{"compound": "methylated a-SiO₂ representing SiOCH, with surface densities of 2.8 nm⁻² for Si-CH₃ and 1.4 nm⁻² for OH", "system": "(benzene)(1,3-cyclohexadiene)ruthenium adsorbed on a full inhibitor layer of acetic acid (bound by AcOH + OH* → C2H3O2* + H2O; 0.7 per nm²), 1.45 nm² supercell", "method": "r2SCAN+rVV10", "remark": "one patch of a glass that a learned potential made; the slab may have a lower form", "d_min(H_molecule–Si_surface) [Å]": 3.00, "height of the precursor Ru atom above the topmost heavy atom of the undisturbed layer [Å]": 1.1, "total Bader charge of the adsorbed molecule [e]": 0.01}